First-principles data

compound & space group & functional & result \\
\hline
CuAu$_{2}$AsSe$_{4}$ & I$\bar{4}$, #82 & DFT-r2SCAN & intermediate-to-maximum principal plasma frequency ratio 1; flat-surface absorptance averaged over the solar spectrum 62 %; T$_{vis}$ (daylight, 10 nm thick film) 35 %; plasmonic figure of merit −ε′/ε″ at 633 nm 0.00; R at 633 nm 35 %; ΔR between polarizations at 633 nm 6 points \\
NiCu7 & Fm-3m & phonons alone in r2SCAN, at 300 K & r2SCAN electron mean free path at 300 K, including any spin-orbit correction 38.1 nm; intrinsic (phonon-limited) resistivity ρ$_{e}$-ph at T = 300 K (r²SCAN plus SOC correction, if any) 2.78 μΩ cm \\